First-principles data

Crystal, Space group, System, Theory, Remark, Result, expt.
TiGe2O6, "P4_2/mnm, #136", temperature: 300, r2SCAN+U+rVV10, -, largest principal value of the r2SCAN+U BTE lattice thermal conductivity tensor at 300 K 24.85 W/m-K; directionally averaged isotopically pure lattice thermal conductivity κ_lat at 300 K from the Boltzmann transport equation with r²SCAN+U 21.91 W/m-K; four-phonon scattering fraction for heat-carrying modes at 300 K from the Boltzmann transport equation with r2SCAN+U 3.2 %; mean free path at which the normalized cumulative κph reaches 0.5 at 300 K in r²SCAN+U BTE calculations 59.8 nm; BTE-calculated LTC along the a axis at 300 K using r2SCAN+U 19.43 W/m-K; b-axis κL at 300 K from the phonon BTE with r2SCAN+U 19.43 W/m-K, -
PbCuAsO4, P2/c, temperature: 300, r2SCAN+U+rVV10, -, largest principal value of the r2SCAN+U BTE lattice thermal conductivity tensor at 300 K 2.36 W/m-K; directionally averaged isotopically pure lattice thermal conductivity κ_lat at 300 K from the Boltzmann transport equation with r²SCAN+U 1.87 W/m-K; four-phonon scattering fraction for heat-carrying modes at 300 K from the Boltzmann transport equation with r2SCAN+U 26.3 %; mean free path at which the normalized cumulative κph reaches 0.5 at 300 K in r²SCAN+U BTE calculations 17.9 nm; BTE-calculated LTC along the a axis at 300 K using r2SCAN+U 1.71 W/m-K; b-axis κL at 300 K from the phonon BTE with r2SCAN+U 1.54 W/m-K, -
LaBiMn4O12, P-31m, temperature: 300, r2SCAN+U, without scattering by spins, largest principal value of the r2SCAN+U BTE lattice thermal conductivity tensor at 300 K 9.99 W/m-K; directionally averaged isotopically pure lattice thermal conductivity κ_lat at 300 K from the Boltzmann transport equation with r²SCAN+U 8.29 W/m-K; BTE-calculated LTC along the a axis at 300 K using r2SCAN+U 9.99 W/m-K; b-axis κL at 300 K from the phonon BTE with r2SCAN+U 9.99 W/m-K; r²SCAN+U Boltzmann transport lattice thermal conductivity κ_lat along [001] at 300 K 4.86 W/m-K, -
LaMoO3, "Pnma, #62", temperature: 300, r2SCAN+U, without scattering by spins, largest principal value of the r2SCAN+U BTE lattice thermal conductivity tensor at 300 K 5.39 W/m-K; directionally averaged isotopically pure lattice thermal conductivity κ_lat at 300 K from the Boltzmann transport equation with r²SCAN+U 5.29 W/m-K; BTE-calculated LTC along the a axis at 300 K using r2SCAN+U 5.29 W/m-K; b-axis κL at 300 K from the phonon BTE with r2SCAN+U 5.02 W/m-K; r²SCAN+U Boltzmann transport lattice thermal conductivity κ_lat along [001] at 300 K 5.39 W/m-K, -
Sc2VO4, C2/m, temperature: 300, r2SCAN+U, without scattering by spins, largest principal value of the r2SCAN+U BTE lattice thermal conductivity tensor at 300 K 20.34 W/m-K; directionally averaged isotopically pure lattice thermal conductivity κ_lat at 300 K from the Boltzmann transport equation with r²SCAN+U 16.86 W/m-K; BTE-calculated LTC along the a axis at 300 K using r2SCAN+U 13.11 W/m-K; b-axis κL at 300 K from the phonon BTE with r2SCAN+U 20.34 W/m-K; r²SCAN+U Boltzmann transport lattice thermal conductivity κ_lat along [001] at 300 K 17.10 W/m-K, -
spinel Ni2GeO4, -, "temperature: 300, grain: 1", r2SCAN+U, without scattering by spins, largest principal value of the r2SCAN+U BTE lattice thermal conductivity tensor at 300 K 37.10 W/m-K; directionally averaged isotopically pure lattice thermal conductivity κ_lat at 300 K from the Boltzmann transport equation with r²SCAN+U 38.36 W/m-K; BTE-calculated LTC along the a axis at 300 K using r2SCAN+U 37.10 W/m-K; b-axis κL at 300 K from the phonon BTE with r2SCAN+U 37.10 W/m-K; r²SCAN+U Boltzmann transport lattice thermal conductivity κ_lat along [001] at 300 K 37.10 W/m-K, -
normal spinel Mg2TiO4, -, temperature: 300, r2SCAN+U, -, largest principal value of the r2SCAN+U BTE lattice thermal conductivity tensor at 300 K 28.48 W/m-K; directionally averaged isotopically pure lattice thermal conductivity κ_lat at 300 K from the Boltzmann transport equation with r²SCAN+U 29.16 W/m-K; four-phonon scattering fraction for heat-carrying modes at 300 K from the Boltzmann transport equation with r2SCAN+U 4.0 %; mean free path at which the normalized cumulative κph reaches 0.5 at 300 K in r²SCAN+U BTE calculations 67.3 nm; BTE-calculated LTC along the a axis at 300 K using r2SCAN+U 28.48 W/m-K; b-axis κL at 300 K from the phonon BTE with r2SCAN+U 28.48 W/m-K, -
NiFe2O4, "P4_122, #91", temperature: 300, r2SCAN+U, without scattering by spins, largest principal value of the r2SCAN+U BTE lattice thermal conductivity tensor at 300 K 28.33 W/m-K; directionally averaged isotopically pure lattice thermal conductivity κ_lat at 300 K from the Boltzmann transport equation with r²SCAN+U 27.25 W/m-K; BTE-calculated LTC along the a axis at 300 K using r2SCAN+U 26.34 W/m-K; b-axis κL at 300 K from the phonon BTE with r2SCAN+U 26.34 W/m-K; r²SCAN+U Boltzmann transport lattice thermal conductivity κ_lat along [001] at 300 K 28.33 W/m-K, "NiFe2O4 (inverse spinel, Fd-3m): thermal conductivity = 3.8 W/(m K) (298 K, approximate value)"
GaVO4, Cmcm, temperature: 300, r2SCAN+U, -, largest principal value of the r2SCAN+U BTE lattice thermal conductivity tensor at 300 K 15.18 W/m-K; directionally averaged isotopically pure lattice thermal conductivity κ_lat at 300 K from the Boltzmann transport equation with r²SCAN+U 12.75 W/m-K; four-phonon scattering fraction for heat-carrying modes at 300 K from the Boltzmann transport equation with r2SCAN+U 3.5 %; mean free path at which the normalized cumulative κph reaches 0.5 at 300 K in r²SCAN+U BTE calculations 54.4 nm; BTE-calculated LTC along the a axis at 300 K using r2SCAN+U 15.18 W/m-K; b-axis κL at 300 K from the phonon BTE with r2SCAN+U 11.82 W/m-K, -
MgNi4O8, R-3m, temperature: 300, r2SCAN+U, without scattering by spins, largest principal value of the r2SCAN+U BTE lattice thermal conductivity tensor at 300 K 39.44 W/m-K; directionally averaged isotopically pure lattice thermal conductivity κ_lat at 300 K from the Boltzmann transport equation with r²SCAN+U 32.53 W/m-K; BTE-calculated LTC along the a axis at 300 K using r2SCAN+U 39.44 W/m-K; b-axis κL at 300 K from the phonon BTE with r2SCAN+U 39.44 W/m-K; r²SCAN+U Boltzmann transport lattice thermal conductivity κ_lat along [001] at 300 K 15.06 W/m-K, -
Gd2ZrO5, "P2_1/c, #14", temperature: 300, r2SCAN+U, without scattering by spins, largest principal value of the r2SCAN+U BTE lattice thermal conductivity tensor at 300 K 2.15 W/m-K; directionally averaged isotopically pure lattice thermal conductivity κ_lat at 300 K from the Boltzmann transport equation with r²SCAN+U 1.81 W/m-K; BTE-calculated LTC along the a axis at 300 K using r2SCAN+U 1.67 W/m-K; b-axis κL at 300 K from the phonon BTE with r2SCAN+U 2.15 W/m-K; r²SCAN+U Boltzmann transport lattice thermal conductivity κ_lat along [001] at 300 K 1.51 W/m-K, -
Ag2CuFeO4, "P2/m, #10", "temperature: 300, grain: 1", r2SCAN+U, without scattering by spins, largest principal value of the r2SCAN+U BTE lattice thermal conductivity tensor at 300 K 30.54 W/m-K; directionally averaged isotopically pure lattice thermal conductivity κ_lat at 300 K from the Boltzmann transport equation with r²SCAN+U 22.02 W/m-K; BTE-calculated LTC along the a axis at 300 K using r2SCAN+U 17.12 W/m-K; b-axis κL at 300 K from the phonon BTE with r2SCAN+U 17.63 W/m-K; r²SCAN+U Boltzmann transport lattice thermal conductivity κ_lat along [001] at 300 K 29.45 W/m-K, -
MnFeSiO4, Pnma, temperature: 300, r2SCAN+U, without scattering by spins, largest principal value of the r2SCAN+U BTE lattice thermal conductivity tensor at 300 K 4.45 W/m-K; directionally averaged isotopically pure lattice thermal conductivity κ_lat at 300 K from the Boltzmann transport equation with r²SCAN+U 3.60 W/m-K; BTE-calculated LTC along the a axis at 300 K using r2SCAN+U 2.22 W/m-K; b-axis κL at 300 K from the phonon BTE with r2SCAN+U 4.45 W/m-K; r²SCAN+U Boltzmann transport lattice thermal conductivity κ_lat along [001] at 300 K 4.09 W/m-K, -
PtVO4, "Cmmm, #65", temperature: 300, r2SCAN+U, without scattering by spins, largest principal value of the r2SCAN+U BTE lattice thermal conductivity tensor at 300 K 75.06 W/m-K; directionally averaged isotopically pure lattice thermal conductivity κ_lat at 300 K from the Boltzmann transport equation with r²SCAN+U 47.74 W/m-K; BTE-calculated LTC along the a axis at 300 K using r2SCAN+U 34.94 W/m-K; b-axis κL at 300 K from the phonon BTE with r2SCAN+U 32.26 W/m-K; r²SCAN+U Boltzmann transport lattice thermal conductivity κ_lat along [001] at 300 K 75.06 W/m-K, -
hübnerite (MnWO4), -, temperature: 300, r2SCAN+U, without scattering by spins, largest principal value of the r2SCAN+U BTE lattice thermal conductivity tensor at 300 K 7.68 W/m-K; directionally averaged isotopically pure lattice thermal conductivity κ_lat at 300 K from the Boltzmann transport equation with r²SCAN+U 5.45 W/m-K; BTE-calculated LTC along the a axis at 300 K using r2SCAN+U 5.04 W/m-K; b-axis κL at 300 K from the phonon BTE with r2SCAN+U 3.60 W/m-K; r²SCAN+U Boltzmann transport lattice thermal conductivity κ_lat along [001] at 300 K 7.64 W/m-K, -
Li4Ni3Ti3Sb2O16, C2, "temperature: 300, grain: 50", r2SCAN+U, without scattering by spins, largest principal value of the r2SCAN+U BTE lattice thermal conductivity tensor at 300 K 8.53 W/m-K; directionally averaged isotopically pure lattice thermal conductivity κ_lat at 300 K from the Boltzmann transport equation with r²SCAN+U 6.95 W/m-K; BTE-calculated LTC along the a axis at 300 K using r2SCAN+U 7.06 W/m-K; b-axis κL at 300 K from the phonon BTE with r2SCAN+U 8.53 W/m-K; r²SCAN+U Boltzmann transport lattice thermal conductivity κ_lat along [001] at 300 K 5.24 W/m-K, -
CaV4O10, P-1, temperature: 300, r2SCAN+U, without scattering by spins, largest principal value of the r2SCAN+U BTE lattice thermal conductivity tensor at 300 K 5.99 W/m-K; directionally averaged isotopically pure lattice thermal conductivity κ_lat at 300 K from the Boltzmann transport equation with r²SCAN+U 4.43 W/m-K; BTE-calculated LTC along the a axis at 300 K using r2SCAN+U 5.99 W/m-K; b-axis κL at 300 K from the phonon BTE with r2SCAN+U 2.37 W/m-K; r²SCAN+U Boltzmann transport lattice thermal conductivity κ_lat along [001] at 300 K 4.92 W/m-K, -
zircon ErVO4, -, temperature: 300, r2SCAN+U, -, largest principal value of the r2SCAN+U BTE lattice thermal conductivity tensor at 300 K 8.84 W/m-K; directionally averaged isotopically pure lattice thermal conductivity κ_lat at 300 K from the Boltzmann transport equation with r²SCAN+U 7.84 W/m-K; four-phonon scattering fraction for heat-carrying modes at 300 K from the Boltzmann transport equation with r2SCAN+U 6.0 %; mean free path at which the normalized cumulative κph reaches 0.5 at 300 K in r²SCAN+U BTE calculations 31.6 nm; BTE-calculated LTC along the a axis at 300 K using r2SCAN+U 7.31 W/m-K; b-axis κL at 300 K from the phonon BTE with r2SCAN+U 7.31 W/m-K, -
MgMn2Ga2O8, Imm2, temperature: 300, r2SCAN+U, without scattering by spins, largest principal value of the r2SCAN+U BTE lattice thermal conductivity tensor at 300 K 19.59 W/m-K; directionally averaged isotopically pure lattice thermal conductivity κ_lat at 300 K from the Boltzmann transport equation with r²SCAN+U 18.26 W/m-K; BTE-calculated LTC along the a axis at 300 K using r2SCAN+U 17.65 W/m-K; b-axis κL at 300 K from the phonon BTE with r2SCAN+U 19.59 W/m-K; r²SCAN+U Boltzmann transport lattice thermal conductivity κ_lat along [001] at 300 K 17.16 W/m-K, -
NiGeTeO6, "P4_2nm, #102", temperature: 300, r2SCAN+U, without scattering by spins, largest principal value of the r2SCAN+U BTE lattice thermal conductivity tensor at 300 K 29.16 W/m-K; directionally averaged isotopically pure lattice thermal conductivity κ_lat at 300 K from the Boltzmann transport equation with r²SCAN+U 27.10 W/m-K; BTE-calculated LTC along the a axis at 300 K using r2SCAN+U 24.72 W/m-K; b-axis κL at 300 K from the phonon BTE with r2SCAN+U 24.72 W/m-K; r²SCAN+U Boltzmann transport lattice thermal conductivity κ_lat along [001] at 300 K 29.16 W/m-K, -
Gd3CuO6, "P-1, #2", temperature: 300, r2SCAN+U, without scattering by spins, largest principal value of the r2SCAN+U BTE lattice thermal conductivity tensor at 300 K 3.94 W/m-K; directionally averaged isotopically pure lattice thermal conductivity κ_lat at 300 K from the Boltzmann transport equation with r²SCAN+U 3.54 W/m-K; BTE-calculated LTC along the a axis at 300 K using r2SCAN+U 3.93 W/m-K; b-axis κL at 300 K from the phonon BTE with r2SCAN+U 3.63 W/m-K; r²SCAN+U Boltzmann transport lattice thermal conductivity κ_lat along [001] at 300 K 3.06 W/m-K, -
Ti2VO4, C2/m, temperature: 300, r2SCAN+U, without scattering by spins, largest principal value of the r2SCAN+U BTE lattice thermal conductivity tensor at 300 K 22.11 W/m-K; directionally averaged isotopically pure lattice thermal conductivity κ_lat at 300 K from the Boltzmann transport equation with r²SCAN+U 19.20 W/m-K; BTE-calculated LTC along the a axis at 300 K using r2SCAN+U 13.92 W/m-K; b-axis κL at 300 K from the phonon BTE with r2SCAN+U 20.90 W/m-K; r²SCAN+U Boltzmann transport lattice thermal conductivity κ_lat along [001] at 300 K 21.69 W/m-K, -
ilmenite-type ZnTiO3, -, -, r2SCAN+U+rVV10, -, largest principal value of the r2SCAN+U BTE lattice thermal conductivity tensor at 300 K 7.45 W/m-K, -
K2Cu3Ge4SiO14, P-1, "temperature: 300, grain: 20", r2SCAN+U, without scattering by spins, largest principal value of the r2SCAN+U BTE lattice thermal conductivity tensor at 300 K 2.91 W/m-K; directionally averaged isotopically pure lattice thermal conductivity κ_lat at 300 K from the Boltzmann transport equation with r²SCAN+U 2.16 W/m-K; BTE-calculated LTC along the a axis at 300 K using r2SCAN+U 1.73 W/m-K; b-axis κL at 300 K from the phonon BTE with r2SCAN+U 2.03 W/m-K; r²SCAN+U Boltzmann transport lattice thermal conductivity κ_lat along [001] at 300 K 2.02 W/m-K, -
KNaMnO2, "C2/m, #12", temperature: 300, r2SCAN+U, without scattering by spins, largest principal value of the r2SCAN+U BTE lattice thermal conductivity tensor at 300 K 5.41 W/m-K; directionally averaged isotopically pure lattice thermal conductivity κ_lat at 300 K from the Boltzmann transport equation with r²SCAN+U 3.67 W/m-K; BTE-calculated LTC along the a axis at 300 K using r2SCAN+U 5.08 W/m-K; b-axis κL at 300 K from the phonon BTE with r2SCAN+U 2.14 W/m-K; r²SCAN+U Boltzmann transport lattice thermal conductivity κ_lat along [001] at 300 K 4.00 W/m-K, -
La2FeAlO6, "P2_1/c, #14", temperature: 300, r2SCAN+U, without scattering by spins, largest principal value of the r2SCAN+U BTE lattice thermal conductivity tensor at 300 K 4.93 W/m-K; directionally averaged isotopically pure lattice thermal conductivity κ_lat at 300 K from the Boltzmann transport equation with r²SCAN+U 4.39 W/m-K; BTE-calculated LTC along the a axis at 300 K using r2SCAN+U 4.93 W/m-K; b-axis κL at 300 K from the phonon BTE with r2SCAN+U 4.76 W/m-K; r²SCAN+U Boltzmann transport lattice thermal conductivity κ_lat along [001] at 300 K 3.48 W/m-K, -
NiTi2O5, Cmcm, "temperature: 300, grain: 4", r2SCAN+U, without scattering by spins, largest principal value of the r2SCAN+U BTE lattice thermal conductivity tensor at 300 K 9.30 W/m-K; directionally averaged isotopically pure lattice thermal conductivity κ_lat at 300 K from the Boltzmann transport equation with r²SCAN+U 8.93 W/m-K; BTE-calculated LTC along the a axis at 300 K using r2SCAN+U 9.30 W/m-K; b-axis κL at 300 K from the phonon BTE with r2SCAN+U 8.67 W/m-K; r²SCAN+U Boltzmann transport lattice thermal conductivity κ_lat along [001] at 300 K 8.70 W/m-K, -
CaO, -, -, r2SCAN+U+rVV10, -, largest principal value of the r2SCAN+U BTE lattice thermal conductivity tensor at 300 K 31.83 W/m-K, -
MgBr2, P-3m1, temperature: 300, r2SCAN+U+rVV10, -, largest principal value of the r2SCAN+U BTE lattice thermal conductivity tensor at 300 K 6.20 W/m-K; directionally averaged isotopically pure lattice thermal conductivity κ_lat at 300 K from the Boltzmann transport equation with r²SCAN+U 4.49 W/m-K; four-phonon scattering fraction for heat-carrying modes at 300 K from the Boltzmann transport equation with r2SCAN+U 9.2 %; mean free path at which the normalized cumulative κph reaches 0.5 at 300 K in r²SCAN+U BTE calculations 17.3 nm; BTE-calculated LTC along the a axis at 300 K using r2SCAN+U 6.20 W/m-K; b-axis κL at 300 K from the phonon BTE with r2SCAN+U 6.20 W/m-K, -
pyrochlore Lu2Ge2O7, -, temperature: 300, r2SCAN+U, -, largest principal value of the r2SCAN+U BTE lattice thermal conductivity tensor at 300 K 4.17 W/m-K; directionally averaged isotopically pure lattice thermal conductivity κ_lat at 300 K from the Boltzmann transport equation with r²SCAN+U 4.18 W/m-K; four-phonon scattering fraction for heat-carrying modes at 300 K from the Boltzmann transport equation with r2SCAN+U 18.6 %; mean free path at which the normalized cumulative κph reaches 0.5 at 300 K in r²SCAN+U BTE calculations 26.8 nm; BTE-calculated LTC along the a axis at 300 K using r2SCAN+U 4.17 W/m-K; b-axis κL at 300 K from the phonon BTE with r2SCAN+U 4.17 W/m-K, -
BaNi2F6, "Pnma, #62", "temperature: 300, grain: 20", r2SCAN+U, without scattering by spins, largest principal value of the r2SCAN+U BTE lattice thermal conductivity tensor at 300 K 3.23 W/m-K; directionally averaged isotopically pure lattice thermal conductivity κ_lat at 300 K from the Boltzmann transport equation with r²SCAN+U 2.72 W/m-K; BTE-calculated LTC along the a axis at 300 K using r2SCAN+U 2.23 W/m-K; b-axis κL at 300 K from the phonon BTE with r2SCAN+U 3.23 W/m-K; r²SCAN+U Boltzmann transport lattice thermal conductivity κ_lat along [001] at 300 K 2.66 W/m-K, -
NaTi(HPO4)(PO4), "Pc, #7", temperature: 300, r2SCAN+U, -, largest principal value of the r2SCAN+U BTE lattice thermal conductivity tensor at 300 K 3.59 W/m-K; directionally averaged isotopically pure lattice thermal conductivity κ_lat at 300 K from the Boltzmann transport equation with r²SCAN+U 2.51 W/m-K; four-phonon scattering fraction for heat-carrying modes at 300 K from the Boltzmann transport equation with r2SCAN+U 20.0 %; mean free path at which the normalized cumulative κph reaches 0.5 at 300 K in r²SCAN+U BTE calculations 8.9 nm; BTE-calculated LTC along the a axis at 300 K using r2SCAN+U 3.58 W/m-K; b-axis κL at 300 K from the phonon BTE with r2SCAN+U 2.17 W/m-K, -